Computed values

At the r²SCAN with HSE06 band edges level, N_O in Ga5Sc3O12 (Ia-3d) (remark: further charges may be stable) shows an unpaired electron count at charge +3 of 2, an unpaired electron count at charge +2 of 1, an unpaired electron count at charge +1 of 0.00 and an unpaired electron count at charge -1 of 0.00.